First-principles data

[r2SCAN] orthorhombic NiSi (nickel monosilicide) [Pnma], oxygen interstitial defect, metastable site, O coordinated by 3 Si, Ni host atoms relaxed off their lattice sites, 1.17 Å from nearest ideal Ni site: shortest O-Si interatomic distance = 1.74 angstrom